crystal; symmetry; functional; result
TaTiCS2; Pnma; DFT (r2SCAN); "volumetric mass density 6.24 g cm⁻³; E_hull (compound itself excluded from the hull) 67 meV/atom; cohesive energy of the solid 6.40 eV per atom; density of states at the Fermi energy 0.25 per eV per atom"
NiLiAsO4; P2/c; r2SCAN+U; B_0 132 GPa